{"compound": "tetragonal U2LuN2Se3", "space_group": "I4/mmm", "method": "DFT-HSE06", "computed band gap Eg [eV]": 0.0}